r2SCAN+rVV10 predicts that Na2PbHfCl8 in P2/m has an electron mass (along b) of 0.65 m_e.
r2SCAN shifted to the HSE06 gap predicts that AmB4O7 in Pmn21 has a refractive index at long wavelengths of 1.84, an electronic permittivity of 3.40, a refractive index at 589 nm of 1.87, a birefringence at long wavelengths of 0.007, a birefringence at 589 nm of 0.008 and a Abbe number of 37.
r2SCAN+U predicts that Pb2Mn2O5 in Pnma has a distance to the next valence band of its spin of 0.02 eV.
r2SCAN+rVV10 gives tetragonal perovskite cesium strontium chloride a volume of 34.6 Å³/atom.
r2SCAN+SOC predicts that BaAgScSe3 in Cmcm has a valence spin splitting of 0.00 meV, a valence spin splitting coefficient α of 0.00 eV Å, a conduction spin splitting of 0.00 meV and a conduction spin splitting coefficient α of 0.00 eV Å.
r2SCAN+rVV10 predicts that C18H6Ag2N14 in P21/c has a hole mass (at 4° from [101]) of 10 m_e and a hole mass (along b) of 14 m_e.
HSE06 gives RaLuF5 in C2/c a calculated band gap of 9.01 eV.
r2SCAN predicts that CuGa2Al6 in Immm has a unscreened plasma energy of free electrons of 6.38 eV, a least unscreened plasma energy over polarisations of 6.13 eV, a lowest plasmon of 15.01 eV, a sunlight absorbed by an opaque piece of 35 %, a daylight through a 10 nm film of 6 % and a width of hyperbolic range of 0.00 eV.